DFT results

According to r2SCAN meta-GGA, CrMn on amorphous Al2O3 (remark: a learned potential made the glass; this method failed a lab check: effective work function on HfO₂) has an effective work function (EWF) of 4.012 eV. At the r2SCAN with HSE06 band edges level, VPd2 on Ge(001) (remark: this method failed its lab check) shows an n-type Schottky barrier of 0.66 eV and a p-type Schottky barrier of -0.01 eV. At the r2SCAN+rVV10 level, the P6₃/mmc Hf(101̄0)/C2/c LuNbO₄(010) interface shows a minimum interfacial distance of 2.04 angstrom and an interface dipole barrier of -0.17 eV. According to r2SCAN+rVV10, P63/mmc Na3Sb(10-10) on P-3m1 Ge2As2Te5(0001) has an ideal work of separation (W_sep) of 0.33 J/m^2, a minimum interfacial distance of 3.02 angstrom and an interface dipole barrier of -1.41 eV. At the r2SCAN+rVV10 with HSE06 band edges level, R3̄m CdCN₂(011̄2) contacted by P4/nmm HfSiS(001) (remark: this method failed a lab check: a barrier's change between two metals on one substrate) shows an n-type Schottky barrier of 1.89 eV and a p-type Schottky barrier of 1.70 eV. At the r2SCAN meta-GGA level, HfO₂ covered by Ta₃Ru (remark: a learned potential made the glass; this method failed a lab check: effective work function on HfO₂) shows an effective work function (EWF) of 3.826 eV. At the r2SCAN meta-GGA level, HfSiO₄ covered by crystalline MoTiN₂ (remark: a learned potential made the glass; this method failed its lab check) shows an effective work function (EWF) of 3.972 eV. According to r2SCAN+rVV10, P4̄m2 InGaP₂(001) [zincblende (100)] on top of I4̄2d ZnGeAs₂(100), lattice match 3 (remark: not checked against measurements) has a valence band offset ΔEv (positive if lower in the substrate) of -0.44 eV and a conduction band offset ΔEc (positive if lower in the substrate) of 0.35 eV. At the r2SCAN+rVV10 level, the Fm3̄m LaP(100)/P4̄m2 AlGaAs₂(100) [zincblende (110)] interface shows an ideal work of separation (W_sep) of 0.76 J/m^2, a minimum interfacial distance of 2.41 angstrom and an interface dipole barrier of -0.79 eV. At the r2SCAN+rVV10 with HSE06 band edges level, Fd3̄m Si(110) on top of R3m BaTiO₃(112̄0) shows a valence band offset ΔEv (positive if lower in the substrate) of 3.00 eV and a conduction band offset ΔEc (positive if lower in the substrate) of 0.45 eV. At the r2SCAN+rVV10 level, the Pm3̄m Sr₃SnO(110)/Cmc2₁ Ge₂ON₂(110) interface shows a minimum interfacial distance of 2.50 angstrom and an interface dipole barrier of -2.96 eV. According to r2SCAN+rVV10, K(110) on B-ended ScB2(0001) (aluminium diboride structure) has a separation work of 1.73 J/m^2, a work of adhesion (limited to the metal's work of cohesion) of 0.26 J/m^2, a wetting angle of 0 degrees and a film–substrate separation of 2.41 angstrom. According to r2SCAN meta-GGA, Cu/N-terminated diamond(110) has a γ_int of 6.87 J/m^2. At the r2SCAN+rVV10 with HSE06 band edges level, Fddd Sc₂Se₃(001) contacted by P4/mmm TaRu(101) (remark: this method failed a lab check: a barrier's change between two metals on one substrate) shows an n-type Schottky barrier of 0.24 eV and a p-type Schottky barrier of 1.01 eV. According to r2SCAN+rVV10, the I4/mmm WSi₂(001)/P3̄1m SrSb₂O₆(101̄2) interface (remark: this method failed a lab check: work of separation) has an ideal work of separation (W_sep) of 2.00 J/m^2. At the r2SCAN+rVV10 level, the P6₃/mmc Re(0001)/P4₂/mnm SnO₂(101) interface (remark: this method failed a lab check: work of separation) shows an ideal work of separation (W_sep) of 3.22 J/m^2.